[r2SCAN+rVV10] vertical W0.5Mo0.5Se2/PbBi2Te4 heterostructure of monolayers: E_bind = 15.2 meV/Å², van der Waals gap = 3.59 Å, interfacial dipole shift = -0.00681 eV